Simulation summary

TiSi2C3 (P3m1) by vdW-DF-cx (remark: doubtful) => CBM effective mass 1.03 m0
rhombohedral Ag₂SnCdCl₆ (R3, #146) by DFT-PBEsol (remark: doubtful) => CBM effective mass 0.70 m0